Calculations on a vacant gallium site in BaCaGa₄O₈ [No. 44] with r2SCAN with HSE06 band edges yield a N_unpaired (q = +3) of 0.00, a N_unpaired (q = +2) of 1, a N_unpaired (q = +1) of 0.00, a N_unpaired (q = -1) of 0.00, a N_unpaired (q = -2) of 1 and a N_unpaired (q = -3) of 0.00.